Calculated properties

Q: What does r2SCAN on r2SCAN+rVV10 geometries give for an N atom (bonded to 2 C and Hf; one of 3 alike) of intact adsorbed Hf(NMe2)4 on HfO2(001) (monoclinic, aminated, 3.8 bridging NH2 + 3.8 bridging OH per nm²) (0.95 nm⁻² coverage) (remark: the surface is metastable, as it has a lower form; at best metastable, as a reacted form is lower)?
A: The Bader charge of N (ground state) is -1.26 e, the Bader charge of N (with the core hole, counting its charge) is -1.19 e, the adsorbate's gain of Bader electrons with the core hole (which overstates the charge transfer) is 0.16 and the range of the initial-state N 1s shifts over the like atoms (highest less lowest) is 0.54 eV.